{"formula": "Ti6BSb2", "sg": "No. 189", "case": "titanium-site molybdenum (14-fold site), site fraction 1/18", "xc": "HISS", "electronic DOS in a window of about ±0.4 eV centered on the Fermi energy [states/eV per atom]": 0.410}
{"formula": "hcp Al", "sg": "P63/mmc", "case": "Nb substituting for Al, 5.56% Nb", "xc": "LDA", "remark": "doubtful: the k-mesh, or the interpolation on it, may be too coarse", "electronic DOS in a window of about ±0.4 eV centered on the Fermi energy [states/eV per atom]": 0.427}
{"formula": "KTi2F7 (potassium titanium fluoride)", "sg": "No. 65", "case": "neutral native titanium interstitial, 30-atom supercell", "xc": "LDA", "electronic DOS in a window of about ±0.4 eV centered on the Fermi energy [states/eV per atom]": 0.456, "spin polarisation of the electronic states near the Fermi level [%]": 80.40, "total magnetization of the cell [μB]": 8, "largest local magnetic moment (spin contribution) [μB]": 1.160}
{"formula": "6H-BaRuO3", "sg": "P63/mmc", "case": "Sr substituting for Ba (site 1 of 2), 1 in 6", "xc": "HSE06", "electronic DOS in a window of about ±0.4 eV centered on the Fermi energy [states/eV per atom]": 0.343}
{"formula": "NbMo2ReS8 (niobium molybdenum rhenium sulfide)", "sg": "No. 25", "case": "sulfur-site fluorine (next to 1 Mo and 2 Nb), site fraction 1/16", "xc": "HSE06+D3(BJ)", "electronic DOS in a window of about ±0.4 eV centered on the Fermi energy [states/eV per atom]": 0.172}
{"formula": "Pt-Cu compound Pt7Cu", "sg": "No. 225", "xc": "WC", "electronic DOS in a window of about ±0.4 eV centered on the Fermi energy [states/eV per atom]": 1.185}
{"formula": "Nb2C", "sg": "Pnma", "case": "Sc substituting for Nb (site 2 of 2), 1 in 16", "xc": "r²SCAN+SOC", "electronic DOS in a window of about ±0.4 eV centered on the Fermi energy [states/eV per atom]": 0.499}
{"formula": "La-Pd-Ga compound LaPdGa", "sg": "No. 187", "case": "gallium-site aluminum, site fraction 1/12", "xc": "r2SCAN", "electronic DOS in a window of about ±0.4 eV centered on the Fermi energy [states/eV per atom]": 0.715}